Calculated properties

With PBE, we obtain for tetragonal Ba$_{2}$RuNbO$_{6}$ (P4/mmm, #123) a density of states within about 0.4 eV of the Fermi level of 0.300 states/eV per atom, a spin polarisation near the Fermi level of -24.98 % and a largest spin moment on one atom of 0.888 μB.
With PET-OMat-S (machine-learned potential), we obtain for the orthorhombic W$_{3}$GeSi$_{5}$ (010) surface (Fmm2, #42) (13.7 Å thick film) a surface energy of 2.04 J/m2.
With rVV10, we obtain for a neutral interstitial H atom ($\mathrm{H_{i}}$) in graphite (C) (P6$_{3}$/mmc, #194) (36-atom supercell, elemental reference states) a formation energy of 1.52 eV.
With r2SCAN, we obtain for the (10-10) surface of PbCdTe2 (R-3m) (3.9 Å film) a theoretical band gap of 0.35 eV.
In the lab, Ag (Fm-3m) shows a work function of 4.26 eV (flagged relatively uncertain, photoemission). Calculations on the (0001) surface of 4H-Ag (P63/mmc) (11.8 Å film) with PBEsol yield a work function of 4.69 eV.
Calculations on a neutral Nb interstitial ($\mathrm{Nb_{i}}$) in rhombohedral NaLiNb$_{2}$O$_{6}$ (R3, #146) (simulation box of 40 atoms) with AM05 yield a net spin moment of the cell of 1 μB and a largest spin moment on one atom of 0.474 μB.
With r2SCAN+rVV10, we obtain for the hexagonal La$_{2}$ScFeO$_{6}$ (11$\bar{2}$0) surface (P$\bar{6}$m2, #187) (7.6 Å thick film) (remark: not the ground state) an electron affinity of 2.78 eV.
Calculations on monoclinic BiSbSeTe$_{2}$ (C2/m, #12) with PBE+D4 yield a formation energy of -0.25 eV/atom.
As measured, HfC (Fm-3m) has a work function of 3.47 eV (298 K). With r2SCAN, we obtain for the rock-salt HfC (110) surface (Fm$\bar{3}$m, #225) (13.0 Å thick film) a work function of 3.59 eV.
Calculations on a neutral vacancy on the Al sublattice ($\mathrm{V_{Al}}$) in orthorhombic Ga$_{3}$AlPAs$_{3}$ (Amm2, #38) (32-atom supercell, elemental reference states) with LDA (remark: doubtful: it includes the strain energy of another functional's geometry) yield a formation energy of 3.95 eV.
Calculations on a neutral Ir vacancy in a sheet of IrO2 (36-atom cell, O-rich) with PBEsol yield a formation energy of -1.57 eV.
With HSE06, we obtain for a two-dimensional (2D) nanosheet of monoclinic HfPtS$_{4}$ (P2/m, #10) (1 ML) a theoretical band gap of 1.59 eV.